DFT results

* peroxide defect formed by hole self-trapping (charge state +2) in a-InGaZnO4 (cooling rate 3 K/ps), mean over sites at the top of the valence band, Fermi level at the conduction band minimum, against the perfect film: r2SCAN (remark: a learned potential made the glass; not checked against measurements, and a related check on crystals missed) formation energy (charge +2) 2.89 eV
* self-trapped holes (a peroxide at charge +2) in amorphous In-Ga-Zn oxide (In:Ga:Zn = 2:1:2), on atoms within a few Å of an O site at the top of the valence band, originally bonded to Zn at 1.97 Å, Zn at 2.01 Å, In at 2.12 Å, In at 2.15 Å, Fermi level at the conduction band minimum, against the perfect film: HSE06 (remark: a learned potential made the glass; not checked against measurements, and a related check on crystals missed; one site in one model) formation energy (charge +2) 3.65 eV
* cyclo[CH2CH2CH2CH2CH2CH] adsorbed on Si-terminated C49-TiSi2(021) (axes a < c < b): optB88-vdW//rev-vdW-DF2 (remark: the same calculation in rev-vdW-DF2 missed its lab check) formation energy (against CH4(g) and H2(g)) 3.36 eV
* CCHCHCCCO adsorbed on Rh(211): r2SCAN+rVV10//rev-vdW-DF2 (remark: the same calculation in rev-vdW-DF2 missed its lab check; the slab's lower magnetic state isn't used) formation energy (against CH4(g), H2O(g) and H2(g)) 7.29 eV
* PF2 adsorbed on Ru/Si-terminated CsCl-type RuSi(110): r2SCAN+rVV10//rev-vdW-DF2 (remark: the same calculation in rev-vdW-DF2 missed its lab check) formation energy (against HF(g), PH3(g) and H2(g)) -2.28 eV
* Mo(PF3)4 adsorbed on Si-terminated Mo5Si3(110): optB88-vdW//rev-vdW-DF2 (remark: the same calculation in rev-vdW-DF2 missed its lab check; some starts fell apart, so it may be short-lived) formation energy (against Mo(s), HF(g), PH3(g) and H2(g)) -9.53 eV
* CH2CHC on N-terminated ε-TaN(10-11): r2SCAN+rVV10//rev-vdW-DF2 (remark: the same calculation in rev-vdW-DF2 missed its lab check) formation energy (against CH4(g) and H2(g)) 2.17 eV
* CHNH2 adsorbed on Ru(10-11): r2SCAN+rVV10//rev-vdW-DF2 (remark: the same calculation in rev-vdW-DF2 missed its lab check) formation energy (against CH4(g), NH3(g) and H2(g)) 0.26 eV
* CH2CHCHC* on N/Ti-terminated TiN(100): RPBE//rev-vdW-DF2 (remark: the same calculation in rev-vdW-DF2 missed its lab check) formation energy (against CH4(g) and H2(g)) 6.75 eV
* atomic O adsorbed on Ni/Si-terminated NiSi(010) (axes b < a < c): optB88-vdW//rev-vdW-DF2 (remark: the same calculation in rev-vdW-DF2 missed its lab check) formation energy (against H2O(g) and H2(g)) -1.36 eV
* a-In-Ga-Zn-O (In:Ga:Zn = 1:3:2) containing an Cl_i defect, at a site where it rests at charge -1 as a chloride ion, with Cl bonded to Zn at 2.52 Å, Ga at 2.59 Å, Ga at 2.64 Å, In at 2.93 Å, Fermi level at the conduction band minimum, against ½Cl2: HSE06 (relaxed in HSE06) (remark: a learned potential made the glass; not checked against measurements; one site in one model; includes a lasting rearrangement of the glass) formation energy (charge -1) -1.32 eV
* F_O in amorphous In-Ga-Zn-O (In:Ga:Zn = 2:2:1), at an O site originally bonded to In at 2.12 Å, Zn at 2.13 Å, In at 2.19 Å, In at 2.25 Å, Fermi level at the conduction band minimum, against ½F2 and ½O2: DD-PBE0 (remark: a learned potential made the glass; not checked against measurements; one site in one model) formation energy (charge +1) -1.10 eV
* C2H5* on Hf/N-terminated HfN(100): optB88-vdW//rev-vdW-DF2 (remark: the same calculation in rev-vdW-DF2 missed its lab check; the program warned about an electronic state) formation energy (against CH4(g) and H2(g)) 0.50 eV
* Si(CH3)(N(C(CH3)(NCH3))(CH3)) adsorbed on Ni(111): r2SCAN+rVV10//rev-vdW-DF2 (remark: the same calculation in rev-vdW-DF2 missed its lab check) formation energy (against CH4(g), NH3(g), SiH4(g) and H2(g)) 2.51 eV
* interstitial H atom near the interface of Al0.5Ga0.5N strained in-plane to GaN(0001), 5.3 Å into the GaN from interface 1, the Ga face, (0001), of GaN against Al0.5Ga0.5N, bonded to 1 N at charge +1, bonded to 3 Ga at charge -1, Fermi level at the VBM of GaN, against H2 molecules: HSE06 (remark: one site in one model; not checked against measurements) formation energy (charge +1) -0.77 eV, formation energy (charge 0) 3.02 eV, formation energy (charge -1) 5.04 eV
* SiCl2N(CH3)2 adsorbed on Si-terminated CoSi2(111): r2SCAN+rVV10//rev-vdW-DF2 (remark: the same calculation in rev-vdW-DF2 missed its lab check) formation energy (against CH4(g), NH3(g), SiH4(g), HCl(g) and H2(g)) -1.95 eV